DFT results

With vdW-DF2, we obtain for YAuSTe (space group R-3m) a formation energy from the elements of -1.2 eV/atom.
With r2SCAN+SOC, we obtain for the silver tin antimonide Ag4SnSb (space group P4/mmm) (+1.5% biaxial strain in the (110) plane) an average volume per atom of 21 A^3/atom.
Calculations on AgSeO3 (space group P21/m) with MACE-MPA-0 (machine-learned potential) yield a GH of 23.60 GPa, an aggregate Young's modulus Y (VRH) of 62.13 GPa, a Hill-averaged Poisson ratio of 0.316, a polycrystalline longitudinal elastic wave velocity vl of 3.914 km/s, a transverse wave speed cT in a polycrystalline solid of 2.029 km/s and a ΘD (elastic) of 283.2 K.
With GAM, we obtain for the magnesium cadmium sulfide MgCdS2 (space group I-42d) a formation energy from the elements of -0.8 eV/atom.
With r²SCAN, we obtain for the nickel silicide Ni5Si (space group Cmmm) an average volume per atom of 10 A^3/atom.
With r2SCAN+D3(BJ), we obtain for α-PtO2 (space group P6_3mc) (+1% biaxial strain in the (0001) plane) (remark: doubtful) a κL along the c axis at 300 K of 4.247 W/(m·K).
Calculations on CeY3Ag2 (space group P4/mmm) with HSE12s yield a theoretical energy gap of 0.0 eV.
Calculations on Cs2La2ZnCdSe6 (space group Amm2) with r2SCAN+D4 yield an orientationally averaged electronic relative permittivity εr,∞ of 4.797 and a mean long-wavelength refractive index of 2.190.
With SevenNet-l3i5 (machine-learned potential), we obtain for the gold indium gallium selenide Au2InGaSe4 (space group I-42m) an average volume per atom of 28 A^3/atom.
With r²SCAN, we obtain for the tantalum tungsten indium carbide TaWInC (space group P-6m2) a theoretical energy gap of 0.0 eV.
With HSE06, we obtain for hexagonal VSi2 (+1% biaxial strain in the (11-20) plane) a lowest zone-center optical phonon frequency (negative if imaginary) of 167.8 cm^-1.
Calculations on K2Mg2PSb (space group P4mm) with M06 yield a theoretical lowest direct bandgap of 2.588 eV.
Calculations on the magnesium zinc sulfide MgZn3S4 (space group P-43m) (-3% biaxial strain in the (001) plane) with PBEsol yield a strain energy of 10.23 meV/atom and a mean in-plane stress σ∥ (positive = tensile) of -2.600 GPa.
With r²SCAN, we obtain for intermetallic IrPdCuGa (space group F-43m) (+2% biaxial strain in the (001) plane) a lowest zone-center optical phonon frequency (negative if imaginary) of 133.7 cm^-1.
Calculations on MgCd3S2Te2 (space group Fmm2) with r²SCAN yield a cell length a of 8.750 Å, a cell length b of 8.769 Å, a unit-cell edge length c of 12.27 Å, a mass per unit volume of 4.804 g/cm3 and a mean distance to the closest neighbouring atom of 2.596 Å.
With mBEEF, we obtain for B4N2PAs (space group R3m) (remark: doubtful: it includes the strain energy of another functional's geometry) a formation energy from the elements of -0.2 eV/atom.
With SCAN, we obtain for Heusler Co2FeSn (space group Fm-3m) an average DOS within approximately ±0.2 eV of the Fermi level of 0.152 states/eV per atom, a mean Fermi velocity ⟨vF⟩ of 10.65 10⁵ m/s, a spin polarisation of the electronic states near the Fermi level of 92.25 % and a largest local magnetic moment (spin contribution) of 3.148 μB.
Calculations on InGa5B2P8 (space group R3m) with r²SCAN yield a formation energy from the elements of -0.3 eV/atom.
With r2SCAN+rVV10, we obtain for Pb6CdTe7 (space group I4/mmm) a mh* (harmonic average over directions) of 0.203 m_0.
With HSE06, we obtain for Mg2PbSiPAs3 (space group P1) an average volume per atom of 25 A^3/atom.
Calculations on the lithium silver bismuth bromide Li2AgBiBr6 (space group R3) with PBEsol+D3(BJ) yield a theoretical lowest direct bandgap of 2.648 eV.
Calculations on GeTiO4 (space group P2/c) with r²SCAN (remark: without LO-TO splitting) yield a maximum zone-center phonon frequency (no LO-TO splitting) of 807 cm^-1.
Calculations on intermetallic PdAl2 (space group Fm-3m) with PBEsol yield a lowest zone-center optical phonon frequency (negative if imaginary) of 242.5 cm^-1.
With r²SCAN, we obtain for Ba2NF (space group R-3m) (+2.4% biaxial strain in the (0001) plane, other dimensions held) a theoretical lowest direct bandgap of 1.251 eV.